Calculated properties

| Formula | Symmetry | Case | Functional | Electronic DOS in a window of about ±0.4 eV centered on the Fermi energy [states/eV per atom] |
|---|---|---|---|---|
| Hf2Se3Te | P3m1 | Cl substituting for Se (site 1 of 3), 1 in 12 | optB88-vdW | 0.475 |
| ordered TiSi0.5Ge0.5 | P-6m2, #187 | neutral vacancy on the germanium sublattice, periodic cell with 36 atoms | BLYP | 0.628 |
| AlCu | R-3m, #166 | neutral aluminum-on-copper antisite, periodic cell with 32 atoms | GGA-PBEsol | 0.316 |
| LaAuSn | P6_3mc, #186 | ε_biaxial = +1.2%, strain plane (0001) | GGA-PBEsol | 0.213 |
| TaSiC2 | R3m, #160 | - | r²SCAN | 0.315 |
| ordered NiGe0.125Si0.875 | Cm, #8 | silver incorporated on the nickel sublattice (site 4 of 6), dopant: Ag, 12.5% | GGA-PBEsol | 0.317 |
| IrCuAl4 | R-3m, #166 | - | r²SCAN+SOC | 0.348 |
| Sr5Si2Se | P4/mmm, #123 | neutral selenium-on-silicon antisite, periodic cell with 32 atoms | AM05 | 0.512 |